Computed values

HSE06 gives W incorporated on the As sublattice (WAs) in As$_{2}$Se$_{3}$ in No. 12 (4i Wyckoff site, 6 Se neighbours, mean distance 2.68 Å) a d$_{min}$(W–As), q = -4 of 2.37 angstrom and a W displacement from the ideal lattice site, charge state -4 of 0.53 angstrom.